Calculations on Ti$_3$Nb$_3$Ta$_2$C$_6$ [Pm] with HSEsol yield a volume of 11.7 Å³ per atom.
With HISS, we obtain for A15 V$_3$Al (remark: doubtful) a volume of 13.6 Å³ per atom.
Calculations on Ti4C [R-3m] with r2SCAN meta-GGA yield a volume of 15.0 Å³ per atom.
With SevenNet-l3i5 (machine-learned potential), we obtain for MnBe$_3$Se$_4$ [P$\bar{4}$3m] (remark: not the ground state) a volume of 19.7 Å³ per atom.
Calculations on In$_3$Te [P4/mmm] with r2SCAN meta-GGA yield a volume of 28.8 Å³ per atom.
Calculations on MoCoCa2O6 [I4/m] with SevenNet-0 (machine-learned potential) yield a volume of 12.0 Å³ per atom.
With PET-OMat-S (machine-learned potential), we obtain for Mn$_2$Pd$_3$Au$_6$ [C2/m] a volume of 16.6 Å³ per atom.
With PET-OMAD-S (machine-learned potential), we obtain for YCuPb [P6$_3$mc] a volume of 21.7 Å³ per atom.
Calculations on In$_2$GaP$_3$ [C2/m] with DFT (PBEsol) yield a volume of 19.1 Å³ per atom.
Calculations on Zr$_2$TiIr$_2$RhIn$_3$ [Amm2] with DFT (PBEsol) yield a volume of 17.8 Å³ per atom.
Calculations on Pd8Al [I4/mmm] with r2SCAN meta-GGA yield a volume of 14.7 Å³ per atom.
With DFT (PBEsol), we obtain for SrAuP [P$\bar{6}$m2] a volume of 22.5 Å³ per atom.